DFT results

According to RPBE on rescaled rev-vdW-DF2 geometries, substitutional Nb at the Si site 2.5 Å below the Ni/Si-terminated NiSi(111) surface (lattice constants ordered b < a < c) (remark: the same calculation in rev-vdW-DF2 missed its lab check on pure metals; a whole plane shifted sideways, so it may depend on the slab's size) has an E_sub (Nb replacing Si, solid Nb and Si as references) of 1.01 eV and an energy of segregation from the corresponding site 4.9 Å deep to this site (negative if favorable) of -0.54 eV.
According to BEEF-vdW on rescaled rev-vdW-DF2 geometries, the C54-TiSi2(111) slab with one Cl atom substituted at the Ti site 4.7 Å below its Si-terminated surface (a < b < c setting, Cl relaxes off-site) (remark: the same calculation in rev-vdW-DF2 missed its lab check on pure metals; the clean surface is partly reconstructed) has a Cl-for-Ti substitutional energy with μ(Cl) = E(HCl, gas) − ½E(H2, gas) and μ(Ti) = E(solid Ti) per atom of 6.04 eV.
According to RPBE on rescaled rev-vdW-DF2 geometries, Ti in place of one Ru atom 4.3 Å below the Al-terminated RuAl(100) surface (remark: the same calculation in rev-vdW-DF2 missed its lab check on pure metals) has an E_sub (Ti replacing Ru, solid Ti and Ru as references) of -0.09 eV.
According to RPBE on rescaled rev-vdW-DF2 geometries, H substituting for one Mo atom at a depth of 1.1 Å in Si-terminated tetragonal MoSi2(112) (H sits at the side of the vacancy, whose formation is included) (remark: the same calculation in rev-vdW-DF2 missed its lab check on pure metals; metastable, as the impurity lies lower away from the site) has a substitution energy (H taken from gaseous ½ H2, Mo returned to solid Mo) of 3.15 eV and an energy of segregation from the corresponding site 5.0 Å deep to this site (negative if favorable) of -0.80 eV.
According to RPBE on rescaled rev-vdW-DF2 geometries, a stepped Rh(211) slab with one In-for-Rh substitution in its topmost atomic plane (remark: the same calculation in rev-vdW-DF2 missed its lab check on pure metals) has a substitution energy of In for Rh (In referenced to gas-phase InH3 minus 3/2 H2, Rh to solid Rh) of -3.51 eV and an energy of segregation from the corresponding site 4.5 Å deep to this site (negative if favorable) of -1.76 eV.
According to RPBE on rescaled rev-vdW-DF2 geometries, a single P-for-Al substitution in the surface plane of RhAl(110) with mixed Al/Rh termination (remark: the same calculation in rev-vdW-DF2 missed its lab check on pure metals) has a substitution energy of P for Al (P referenced to gas-phase PH3 minus 3/2 H2, Al to solid Al) of 0.77 eV and an energy of segregation from the corresponding site 4.3 Å deep to this site (negative if favorable) of -1.48 eV.
At the RPBE on rescaled rev-vdW-DF2 geometries level, Ti-doped Pd(111) (one substitutional dopant, site 4.5 Å below the surface) (remark: the same calculation in rev-vdW-DF2 missed its lab check on pure metals) shows an E_sub (Ti replacing Pd, solid Ti and Pd as references) of -3.23 eV.
At the RPBE on r2SCAN geometries level, Ru-for-Ti substitution in amorphous Ru50Ti50 (mean across local environments, one per site) (remark: not checked against measurements; a learned potential made the glass; only 1 site gave a value) shows a site-substitution energy against elemental bulk Ru and Ti of 0.81 eV.
At the RPBE on rescaled rev-vdW-DF2 geometries level, the CsCl-type RuSi(110) slab with one I-for-Ru substitution 4.2 Å below its Ru/Si-terminated surface (remark: the same calculation in rev-vdW-DF2 missed its lab check on pure metals) shows an I-for-Ru substitutional energy with μ(I) = E(HI, gas) − ½E(H2, gas) and μ(Ru) = E(solid Ru) per atom of 7.89 eV.
At the BEEF-vdW on rescaled rev-vdW-DF2 geometries level, substitutional S at the Sc site 2.6 Å below the Al/Sc-terminated Al3Sc(111) surface (S does not stay on-site when relaxed) (remark: the same calculation in rev-vdW-DF2 missed its lab check on pure metals) shows an E_sub (S from H2S(g) − H2(g), Sc to Sc(s)) of 1.80 eV and an energy of segregation from the corresponding site 4.9 Å deep to this site (negative if favorable) of -0.84 eV.
According to r2SCAN+rVV10 on rescaled rev-vdW-DF2 geometries, a substitutional tantalum impurity on a host site 0.7 Å below the stepped (321) face of molybdenum (remark: the same calculation in rev-vdW-DF2 missed its lab check on pure metals) has an E_sub (Ta replacing Mo, solid Ta and Mo as references) of -0.52 eV and an energy of segregation from the corresponding site 4.0 Å deep to this site (negative if favorable) of 0.02 eV.
According to r2SCAN+rVV10 on rescaled rev-vdW-DF2 geometries, B in place of one Ir atom 2.2 Å below the Ir(111) surface (B relaxes off the site) (remark: the same calculation in rev-vdW-DF2 missed its lab check on pure metals) has a substitution energy of B for Ir (B referenced to gas-phase BH3 minus 3/2 H2, Ir to solid Ir) of -0.13 eV and an energy of segregation from the corresponding site 4.4 Å deep to this site (negative if favorable) of -0.83 eV.
According to BEEF-vdW on rescaled rev-vdW-DF2 geometries, W in place of one Al atom in the top plane of the Al/Co-terminated CoAl(110) surface (remark: the same calculation in rev-vdW-DF2 missed its lab check on pure metals) has an E_sub (W replacing Al, solid W and Al as references) of 1.67 eV and an energy of segregation from the corresponding site 4.1 Å deep to this site (negative if favorable) of 0.03 eV.
At the r2SCAN+rVV10 on rescaled rev-vdW-DF2 geometries level, Mo-doped Ru(10-11) (one substitutional dopant, site 0.3 Å below the surface) (remark: the same calculation in rev-vdW-DF2 missed its lab check on pure metals) shows an E_sub (Mo replacing Ru, solid Mo and Ru as references) of -0.10 eV and an energy of segregation from the corresponding site 4.4 Å deep to this site (negative if favorable) of 0.15 eV.
According to r2SCAN+rVV10 on rescaled rev-vdW-DF2 geometries, a single Cl_Si defect 4.5 Å beneath the Si-terminated IrSi(011) surface (lattice constants ordered b < a < c) (remark: the same calculation in rev-vdW-DF2 missed its lab check on pure metals; a whole plane shifted sideways, so it may depend on the slab's size) has a Cl-for-Si substitutional energy with μ(Cl) = E(HCl, gas) − ½E(H2, gas) and μ(Si) = E(solid Si) per atom of 4.43 eV.
According to r2SCAN+rVV10 on rescaled rev-vdW-DF2 geometries, Sn in place of one Co atom in the top plane of the ferromagnetic Co(0001) surface (remark: the same calculation in rev-vdW-DF2 missed its lab check on pure metals) has a substitution energy (Sn taken from solid α-Sn, Co returned to ferromagnetic solid Co) of -1.17 eV and an energy of segregation from the corresponding site 4.0 Å deep to this site (negative if favorable) of -2.15 eV.
At the rev-vdW-DF2 level, substitutional Ru at the Ta site 0.8 Å below the Si-terminated TaSi2(10-12) surface (remark: this method missed its lab check on pure metals) shows an E_sub (Ru replacing Ta, solid Ru and Ta as references) of -0.23 eV and an energy of segregation from the corresponding site 4.2 Å deep to this site (negative if favorable) of -0.95 eV.
At the r2SCAN+rVV10 on rescaled rev-vdW-DF2 geometries level, Ga-doped W(110) (one substitutional dopant, site 2.2 Å below the surface) (remark: the same calculation in rev-vdW-DF2 missed its lab check on pure metals) shows a substitution energy of Ga for W (Ga referenced to gas-phase GaH3 minus 3/2 H2, W to solid W) of -0.65 eV and an energy of segregation from the corresponding site 4.4 Å deep to this site (negative if favorable) of 0.16 eV.
At the rev-vdW-DF2 level, O substituting for one Ti atom at a depth of 4.2 Å in Al-terminated γ-TiAl(110) (planes indexed using the cell with four atoms, the oxygen atom shifts off its site when relaxed) (remark: this method missed its lab check on pure metals) shows an E_sub (O from H2O(g) − H2(g), Ti to Ti(s)) of 0.02 eV.
According to BEEF-vdW on rescaled rev-vdW-DF2 geometries, B in place of one Si atom 2.6 Å below the Si/Ti-terminated Ti5Si3(0001) surface (remark: the same calculation in rev-vdW-DF2 missed its lab check on pure metals) has a substitution energy of B for Si (B referenced to gas-phase BH3 minus 3/2 H2, Si to solid Si) of 0.29 eV and an energy of segregation from the corresponding site 5.1 Å deep to this site (negative if favorable) of -0.03 eV.
According to r2SCAN+rVV10 on rescaled rev-vdW-DF2 geometries, substitutional F at the Si site 0.6 Å below the Co/Si-terminated CoSi(100) surface (F does not stay on-site when relaxed) (remark: the same calculation in rev-vdW-DF2 missed its lab check on pure metals; the slab may have a lower magnetic state; the clean slab may be magnetic; metastable, as the impurity lies lower away from the site) has a F-for-Si substitutional energy with μ(F) = E(HF, gas) − ½E(H2, gas) and μ(Si) = E(solid Si) per atom of 1.97 eV.
At the rev-vdW-DF2 level, Br-doped Ti(0001) (one substitutional dopant, site 2.2 Å below the surface) (remark: this method missed its lab check on pure metals; magnetic, but relaxed without spin) shows a Br-for-Ti substitutional energy with μ(Br) = E(HBr, gas) − ½E(H2, gas) and μ(Ti) = E(solid Ti) per atom of 0.91 eV and an energy of segregation from the corresponding site 4.5 Å deep to this site (negative if favorable) of 0.27 eV.
At the rev-vdW-DF2 level, Al in place of one Si atom in the top plane of the Si-terminated MnP-type RhSi(011) surface (lattice constants ordered b < a < c) (remark: this method missed its lab check on pure metals) shows an E_sub (Al replacing Si, solid Al and Si as references) of 0.00 eV and an energy of segregation from the corresponding site 4.2 Å deep to this site (negative if favorable) of -0.22 eV.
At the r2SCAN+rVV10 on rescaled rev-vdW-DF2 geometries level, a single Ta_Si defect 3.0 Å beneath the Si-terminated NiSi2(111) surface (remark: the same calculation in rev-vdW-DF2 missed its lab check on pure metals) shows an E_sub (Ta replacing Si, solid Ta and Si as references) of 0.76 eV and an energy of segregation from the corresponding site 4.6 Å deep to this site (negative if favorable) of -0.25 eV.
According to RPBE on rescaled rev-vdW-DF2 geometries, In in place of one Al atom 4.0 Å below the Al-terminated Al3Ta(110) surface (remark: the same calculation in rev-vdW-DF2 missed its lab check on pure metals) has a substitution energy of In for Al (In referenced to gas-phase InH3 minus 3/2 H2, Al to solid Al) of -0.36 eV.
According to RPBE on rescaled rev-vdW-DF2 geometries, a single F_Si defect 1.5 Å beneath the Si-terminated CoSi2(111) surface (remark: the same calculation in rev-vdW-DF2 missed its lab check on pure metals; the thin clean slab is slightly more stable with its upper planes slid; metastable, as the impurity lies over 1 eV lower away from the site) has a F-for-Si substitutional energy with μ(F) = E(HF, gas) − ½E(H2, gas) and μ(Si) = E(solid Si) per atom of 3.35 eV and an energy of segregation from the corresponding site 6.1 Å deep to this site (negative if favorable) of 0.28 eV.
According to rev-vdW-DF2, substitutional Ti on one Al site 4.7 Å below the Al-terminated θ-CuAl2(001) surface (remark: this method missed its lab check on pure metals) has an E_sub (Ti replacing Al, solid Ti and Al as references) of -0.30 eV.
According to BEEF-vdW on rescaled rev-vdW-DF2 geometries, a single Ag_Al defect 5.4 Å beneath the Al-terminated Al3Ti(110) surface (remark: the same calculation in rev-vdW-DF2 missed its lab check on pure metals) has an E_sub (Ag replacing Al, solid Ag and Al as references) of 1.20 eV.
According to BEEF-vdW on rescaled rev-vdW-DF2 geometries, Al-doped Cu(100) (one substitutional dopant, site 5.4 Å below the surface) (remark: the same calculation in rev-vdW-DF2 missed its lab check on pure metals) has an E_sub (Al replacing Cu, solid Al and Cu as references) of -0.69 eV.
According to r2SCAN+rVV10 on rescaled rev-vdW-DF2 geometries, Mo-substituted tetragonal WSi2(112) (Si-terminated, one Si → Mo, site depth 0.5 Å) (remark: the same calculation in rev-vdW-DF2 missed its lab check on pure metals) has an E_sub (Mo replacing Si, solid Mo and Si as references) of 1.51 eV and an energy of segregation from the corresponding site 4.4 Å deep to this site (negative if favorable) of -0.75 eV.
At the RPBE on rescaled rev-vdW-DF2 geometries level, Ti substituting for one Pt atom in the first layer of the Pt(111) surface (remark: the same calculation in rev-vdW-DF2 missed its lab check on pure metals) shows an E_sub (Ti replacing Pt, solid Ti and Pt as references) of -2.95 eV and an energy of segregation from the corresponding site 4.6 Å deep to this site (negative if favorable) of 0.95 eV.
At the rev-vdW-DF2 level, substitutional Ga at the Pt site 1.0 Å below the Si-terminated PtSi(011) surface (lattice constants ordered b < a < c, gallium displaced from the site upon relaxation) (remark: this method missed its lab check on pure metals) shows a substitution energy of Ga for Pt (Ga referenced to gas-phase GaH3 minus 3/2 H2, Pt to solid Pt) of -0.20 eV and an energy of segregation from the corresponding site 4.0 Å deep to this site (negative if favorable) of -1.21 eV.